Formula & System & Method & Remark & Result \\
\hline
Cl-modified Al(111) (1.2 Cl nm⁻² added to the bare surface) & recoil ejection of Cl from the surface, outermost Cl coordinated to 1 Al of the surface, one run after a 4.799 eV kick straight out along the normal, lateral cell area 0.83 nm², 0 K & r2SCAN molecular dynamics & the fragment may still share charge with the slab where its flight was stopped & backward pull on the Cl atom 10.26 fs into the trajectory 1.93 eV/Å; backward pull on the Cl atom 22.32 fs into the trajectory 1.67 eV/Å; backward pull on the Cl atom 36.21 fs into the trajectory 1.23 eV/Å; backward pull on the Cl atom 49.36 fs into the trajectory 0.88 eV/Å; backward pull on the Cl atom 67.1 fs into the trajectory 0.57 eV/Å; backward pull on the Cl atom 83.32 fs into the trajectory 0.22 eV/Å \\
reconstructed bare monoclinic HfO2(001) with 0.9 nm⁻² of O sites then each taken by 2 Cl & recoil ejection of Cl from the surface, outermost Cl coordinated to 1 Hf of the surface, one run after a 6.837 eV kick straight out along the normal, lateral cell area 1.06 nm², 0 K & r2SCAN molecular dynamics & the fragment may still share charge with the slab where its flight was stopped & backward pull on the Cl atom 8.82 fs into the trajectory 2.23 eV/Å; backward pull on the Cl atom 18.62 fs into the trajectory 2.30 eV/Å; backward pull on the Cl atom 27.73 fs into the trajectory 1.93 eV/Å; backward pull on the Cl atom 39.95 fs into the trajectory 1.47 eV/Å; backward pull on the Cl atom 53.72 fs into the trajectory 1.07 eV/Å; backward pull on the Cl atom 69.08 fs into the trajectory 0.74 eV/Å \\